GGA-PBEsol predicts that an Y atom occupying a Sc lattice site (YSc) in scandium bismuth oxide ScBiO₄ (space group #65) (1 out of 4) has a computed width of the largest electronic gap close to EF of 1.778 eV and a computed E_LUMO − E_HOMO of 0.202 eV.